Computed values

one adsorbed Ir atom on an Rh(110) substrate by transition-state theory on PBEsol (remark: the same calculation in r2SCAN+rVV10 missed its lab check on barriers; functionals disagree on its spin) => surface-diffusion hop rate per path, second-lowest-barrier direction, 25 °C 2.2e-21 s⁻¹, surface-diffusion hop rate per path, second-lowest-barrier direction, 100 °C 8.5e-15 s⁻¹, surface-diffusion hop rate per path, second-lowest-barrier direction, 250 °C 2.8e-07 s⁻¹, surface-diffusion hop rate per path, second-lowest-barrier direction, 400 °C 0.0041 s⁻¹
amorphous InGaZnO4 of low density (5.24 g/cm³), O atom (bonded to 2 In, 1 Ga and 1 Zn at 1.83 to 2.35 Å), defect-free, quenched sample 3 by LAK on r2SCAN geometries (remark: such values missed their lab check; a learned potential made the glass) => ¹⁷O quadrupolar coupling constant C_Q -2.13 MHz
regular Al-O bond near the interface of Al2O3 on As-terminated In0.5Ga0.5As(001), 1.0 Å into the amorphous Al2O3 from interface 1, the upper As-terminated (001) face of In0.5Ga0.5As against Al2O3, total charge 0, reaction: Al-O + H2O → Al-OH + H-O by DFT (r2SCAN) (remark: one path at one site in one model; the bonds that change differ from those named; not checked against measurements) => Ea,rev 2.72 eV
bare CoSi2(111), ending in a Si-Co-Si trilayer, Si atom (in SiH2; bonded to 2 H, and to Co and 2 Si of the surface) of reacted SiH2I2 (split into SiH2 (on Co and Si) and 2 × I (on Co and Si)), coverage 0.91 per nm² by RPBE ΔSCF on r2SCAN+rVV10 geometries (remark: its lab check passed, but had no case like this; other products may be lower) => Si 2p3/2 core-level binding energy (CLBE, Fermi-level reference, aligned to one measured peak) 99.49 eV, XPS chemical shift of Si 2p3/2 from the substrate component 0.00 eV
adsorbed SiI4 on the Si-terminated (011) facet of PtSi (axes chosen so that b < a < c) by detailed balance with unit sticking on r2SCAN+rVV10//rev-vdW-DF2 (remark: the same calculation in rev-vdW-DF2 missed its lab check on binding energies; a pose with a barely broken bond is lower; some starts fell apart, so it may be short-lived) => desorption rate constant at 200 °C, log10(k/s⁻¹) 9.4, desorption rate constant at 300 °C, log10(k/s⁻¹) 10.7, desorption rate constant at 400 °C, log10(k/s⁻¹) 11.5
gas-phase reaction Si(CH3)3(N(CH3)2) + cyclo[OSiH2OSiH2] → Si(CH3)3(OSiH2OSiH2N(CH3)2), second reactant: a molecular model of a siloxane ring of two Si; surface modeled: silica by PBE0-D3(BJ)//ωB97X-D3(BJ) (remark: not checked against measurements) => H(TS) − H(separated reactants) at 298 K on the singlet (S = 0) surface 5.5 kJ mol⁻¹
gas-phase reaction GeMe2 → GeMe + Me by ωB97M(2)//PBE0-D3(BJ) (remark: a structure keeps a stray imaginary mode) => bond dissociation energy at 298 K (as an enthalpy) 271.7 kJ mol⁻¹
tungsten carbide in P-6m2, S randomly substituted for C, 11.8 defects per 100 lattice sites, i.e. 24% of the C sublattice by r2SCAN on PBEsol geometries => density of states at the Fermi level 0.28 states/(eV atom)